Compound & Space group & Case & Functional & Remark & Result \\
\hline
AlCo5 & P-62m, no. 189 & biaxially strained by +2% in the (0001) plane & LDA & - & magnetization M 1.05 μ_B/atom \\
C18H19Cl2FeN6O3S2 & Cc, no. 9 & - & LDA & - & maximum site-projected spin moment 3.905 Bohr magnetons \\
Rn & P63/mmc, no. 194 & - & LDA (VWN) & - & electron effective mass m* 0.36 m0 \\
MoSiGe & P3212 & +1.5% biaxial strain in the (11-20) plane & PET-MAD-S 1.6 (machine-learned potential) & - & average volume per atom 14.4 Å^3/atom \\
SnZrTe4 & Imm2, no. 44 & - & rev-vdW-DF2 & - & density of electronic states g(E) within roughly 0.2 eV on either side of the Fermi level 0.348 states/eV per atom \\
AgZrHf & P4/nmm, no. 129 & - & HSE06 & - & theoretical electronic band gap 0.00 eV \\
Mo8W2Nb & C2/m, no. 12 & - & TM & - & density of electronic states g(E) within roughly 0.4 eV on either side of the Fermi level 0.542 states/eV per atom \\
Bi2ZnNi9 & P4/mmm, no. 123 & fixed Ni9ZnSb2 cell & r2SCAN & - & magnetization M 0.08 μ_B/atom \\
ZnCo6Mn5 & Cmmm, no. 65 & - & PBEsol & doubtful & density of electronic states g(E) within roughly 0.4 eV on either side of the Fermi level 0.847 states/eV per atom \\
AgInSb & I4mm & - & r2SCAN+SOC & - & density of electronic states g(E) within roughly 0.2 eV on either side of the Fermi level 0.416 states/eV per atom; average electron speed at the Fermi level 8.692 10⁵ m/s \\
CoRuSc4 & P4/mmm, no. 123 & biaxially strained by +1.5% in the (001) plane & PBEsol+SOC & - & magnetization M 0.11 μ_B/atom \\
aluminum oxybromide & Pmmn, no. 59 & - & rVV10 & - & electron effective mass m* 0.29 m0 \\